| Formula | Case | Functional | Ge-Si internuclear distance across the new bond in the optimized product structure [angstrom] |
|---|---|---|---|
| H/Si(001)-(2×1), H-covered everywhere but the reaction site | reaction GeH3* + H* → GeH2* + H2(g) (elimination from an adsorbed fragment; the group's H leaves with the other site's H, and its Ge atom bonds to that site) at the two atoms of one dimer (Si-GeH3 and Si-H), 2.36 nm² surface cell | r2SCAN+rVV10 | 2.38 |